niobium digermanide (NbGe2) in P6_222; r2SCAN; formation energy -0.34 eV per atom; vs experimental value: formation enthalpy -87.1 kJ/mol (hexagonal, 298 K, derived from disproportionation temperature and thermodynamic data)
SnPtSe4 in Imma, (110) surface, 10.9 Å film; PBE; surface energy 0.38 J/m²
V2CN (110) in P4/mmm, film 8.3 angstroms in thickness; MACE-MPA-0 (machine-learned potential); surface energy 1.07 J/m²
NiPdGeSi in Pmm2; MACE-MPA-0 (machine-learned potential); formation energy -0.33 eV per atom